formula & space group & system & theory & remark & result \\
\hline
MgGeN2 & No. 122 & - & r2SCAN & - & V/N 12 Å^3/atom \\
IrAg7 & No. 225 & - & LDA & - & V/N 16 Å^3/atom \\
TiAuIn2 & No. 123 & -1.2% [001] uniaxial strain & PET-OMat-S (machine-learned potential) & - & elastic strain energy 0.855 meV/atom; uniaxial normal stress (compression negative) -1.027 GPa \\
WZrGe2 & P-6m2 & - & vdW-DF3-opt2 & - & heat of formation -0.1 eV per atom \\
TlHI2 & No. 15 & - & LDA & - & Hill shear modulus 4.43 GPa; modulus of elasticity (Hill average) 12.18 GPa; Poisson's ratio from the Hill-averaged bulk and shear moduli 0.376 \\
ZrNbN2 & No. 123 & shear strain of +2.25% between the [110] and [001] directions & r2SCAN & - & average nearest-neighbor distance 2.248 Å; minimum first-shell distance around N 2.248 Å; maximum first-shell N–neighbour separation r_max 2.252 Å \\
Hf3Sn & No. 194 & - & r2SCAN & - & V/N 21 Å^3/atom \\
InB5P6 & No. 146 & - & r2SCAN & without LO-TO splitting & top zone-centre optical mode 768 cm^-1 \\
NbPt2Ge3 & No. 6 & - & HSE03 & - & N(E) within ~0.2 eV of E_F 0.317 states/eV per atom \\
Cd5S2Se3 & No. 160 & -0.5% biaxial strain parallel to (0001) & PBEsol & - & lowest optical phonon frequency at Γ (imaginary shown as negative) 24.55 cm^-1 \\
Ti3RuCN & Imm2 & - & PBEsol & - & lowest optical phonon frequency at Γ (imaginary shown as negative) 88.19 cm^-1 \\
La3AgO6 & P2/m & - & rMS-RPBEl & - & heat of formation -2.5 eV per atom \\